At the LAK on r²SCAN geometries level, the F-43m AlSb host with oxygen incorporated at 1.56% of the antimony lattice positions (2.7×10²⁰ cm⁻³) (periodic array of neutral dopants, at the undoped r2SCAN+rVV10 lattice, site symmetry 3m, no spin-orbit coupling) (remark: not checked against measurements) shows a dopant scattering potential for electrons (rms matrix element times cell volume, between states 1.02 Å⁻¹ apart and 0.02 eV from the band edge) of 100 eV Å³.